Simulation summary

With GGA-PBEsol, we obtain for the point defect Ni_Bi in MgBi2O6 (P42/mnm, no. 136) (1-in-8 replacement) (remark: doubtful: the cell isn't fully relaxed) a substitution energy E_sub of 3.18 eV.

Calculations on the point defect Bi_Se in FrLiHgSe2 (I-4m2, no. 119) (1-in-10 replacement) with r2SCAN+D3(BJ)-ATM yield a substitution energy E_sub of 2.22 eV.

With HSE06 hybrid DFT, we obtain for the point defect S_O in RuO2 (P42/mnm, no. 136) (1-in-16 replacement) (remark: doubtful: it includes the strain energy of another functional's geometry) a substitution energy E_sub of 2.57 eV.

With DFT-LDA, we obtain for the point defect Sc_Zr in Al4Zr2C5 (C2/m, no. 12) (1-in-6 replacement) (remark: doubtful: it includes the strain energy of another functional's geometry) a substitution energy E_sub of 0.67 eV.